Computed values

Formula & Case & Theory & Remark & Result \\
\hline
(-111) face of bare monoclinic HfO$_2$ & ordered monolayer of the thiol C6HF5S (R-SH → RS* + H*, R = pentafluorophenyl, H* on a surface anion), surface density 3.44 molecules per nm², 3 in each cell & rev-vdW-DF2 & this kind of calculation missed its lab check; such changes were mostly too negative & work function change upon coating (vacuum level shift, no band bending) 0.87 eV \\
bare W(110) & ordered monolayer of the amine C4H11N (R-NH2 → RNH2*, R = butyl), 3.54 molecules per nm², 1 per cell & r²SCAN+rVV10 on rev-vdW-DF2 geometries & this kind of calculation missed its lab check; such changes were mostly too negative & work function change upon coating -2.69 eV \\
clean anatase TiO$_2$(101) surface & ordered monolayer of the carboxylic acid C11H5F17O2 (R-COOH → RCOO* + H*, R = 1H,1H,2H,2H-perfluorodecyl, H* on a surface anion), surface density 2.58 molecules per nm², 1 in each cell & r²SCAN+rVV10 on rev-vdW-DF2 geometries & this kind of calculation missed its lab check; such changes were mostly too negative & work function change upon coating (vacuum level shift, no band bending) -0.55 eV \\
(0001)-oriented alpha-quartz SiO$_2$ substrate with 9.7 geminal surface hydroxyls per nm² & ordered monolayer of the aminosilane C16H21NSi (O-H* + R-SiMe2(NMe2) → O-SiMe2R* + HNMe2, R = biphenyl-4-yl), surface density 3.25 molecules per nm², 2 in each cell & r²SCAN+rVV10 on rev-vdW-DF2 geometries & this kind of calculation missed its lab check; such changes were mostly too negative & work function change upon coating (vacuum level shift, no band bending) -1.58 eV \\
bare Ru(0001) substrate & ordered monolayer of the carboxylic acid C13H23F3O2 (R-COOH → RCOO* + ½ H2, R = 12,12,12-trifluorododecyl), surface density 3.17 molecules per nm², 1 in each cell & rev-vdW-DF2 & this kind of calculation missed its lab check; such changes were mostly too negative & work function change upon coating -0.21 eV \\
bare Au(111) & ordered monolayer of the thiol C6HF5S (R-SH → RS* + ½ H2, R = pentafluorophenyl), 3.92 molecules per nm², 2 per cell & BEEF-vdW on rev-vdW-DF2 geometries & this kind of calculation missed its lab check; without the metal adatoms that real thiolates bind; such changes were mostly too negative; without the herringbone reconstruction & work function change upon coating 0.59 eV \\
bare Cu(100) & ordered monolayer of the thiol C11H24S (R-SH → RS* + ½ H2, R = undecyl), 3.94 molecules per nm², 1 per cell & BEEF-vdW on rev-vdW-DF2 geometries & this kind of calculation missed its lab check; without the metal adatoms that real thiolates bind; such changes were mostly too negative & work function change upon coating -1.36 eV \\
β-Si$_3$N$_4$(0001) substrate with 6.0 OH sites/nm² and 6.0 NH sites/nm² & ordered monolayer of the aminosilane C12H29NSi (O-H* + R-SiMe2(NMe2) → O-SiMe2R* + HNMe2, R = octyl), surface density 2 molecules per nm², 1 in each cell & optB88-vdW on rev-vdW-DF2 geometries & this kind of calculation missed its lab check; such changes were mostly too negative & work function change upon coating (vacuum level shift, no band bending) -1.09 eV \\
bare Mo(110) substrate & ordered monolayer of the phosphonic acid C18H39O3P (R-PO(OH)2 → RPO3H* + ½ H2, R = octadecyl), surface density 4.77 molecules per nm², 1 in each cell & r²SCAN+rVV10 on rev-vdW-DF2 geometries & this kind of calculation missed its lab check; such changes were mostly too negative & work function change upon coating -2.81 eV \\
clean α-Al$_2$O$_3$(0001) surface & ordered monolayer of the carboxylic acid C11H5F17O2 (R-COOH → RCOO* + H*, R = 1H,1H,2H,2H-perfluorodecyl, H* on a surface anion), surface density 2.56 molecules per nm², 1 in each cell & optB88-vdW on rev-vdW-DF2 geometries & this kind of calculation missed its lab check; such changes were mostly too negative & work function change upon coating (vacuum level shift, no band bending) 0.38 eV \\
Si(111):H (1 H per topmost Si) & ordered monolayer of the alkene C13H26 (Si-H* + R-CH=CH2 → Si-CH2CH2R*, R = undecyl), surface density 5.21 molecules per nm², 2 in each cell & BEEF-vdW on rev-vdW-DF2 geometries & this kind of calculation missed its lab check; such changes were mostly too negative & work function change upon coating (vacuum level shift, no band bending) -0.83 eV \\
bare TiN(100) & ordered monolayer of the phosphonic acid C11H25O3P (R-PO(OH)2 → RPO3H* + ½ H2, R = undecyl), 4.48 molecules per nm², 2 per cell & BEEF-vdW on rev-vdW-DF2 geometries & this kind of calculation missed its lab check; such changes were mostly too negative & work function change upon coating 0.52 eV \\
clean GaN(10-10) surface & ordered monolayer of the thiol C8H18S (R-SH → RS* + H*, R = octyl, H* on a surface anion), surface density 4.06 molecules per nm², 2 in each cell & r²SCAN+rVV10 on rev-vdW-DF2 geometries & this kind of calculation missed its lab check; such changes were mostly too negative & work function change upon coating (vacuum level shift, no band bending) -0.81 eV \\
bare Co(0001) substrate & ordered monolayer of the carboxylic acid C5H10O2 (R-COOH → RCOO* + ½ H2, R = butyl), surface density 5.44 molecules per nm², 2 in each cell & optB88-vdW on rev-vdW-DF2 geometries & this kind of calculation missed its lab check; such changes were mostly too negative; noisy by about 0.05 eV & work function change upon coating -1.52 eV \\
bare monoclinic ZrO2(-111) & ordered monolayer of the sulfonic acid C8H18O3S (R-SO3H → RSO3* + H*, R = octyl, H* on a surface anion), 4.51 molecules per nm², 2 per cell & r²SCAN+rVV10 on rev-vdW-DF2 geometries & this kind of calculation missed its lab check; such changes were mostly too negative & work function change upon coating (vacuum level shift, no band bending) -0.39 eV \\
bare monoclinic WO3(001) & ordered monolayer of the phosphonic acid C12H11O3P (R-PO(OH)2 → RPO3H* + H*, R = biphenyl-4-yl, H* on a surface anion), 1.84 molecules per nm², 1 per cell & optB88-vdW on rev-vdW-DF2 geometries & this kind of calculation missed its lab check; such changes were mostly too negative; protons moved, so the layer isn't quite the equation's product & work function change upon coating (vacuum level shift, no band bending) -1.09 eV \\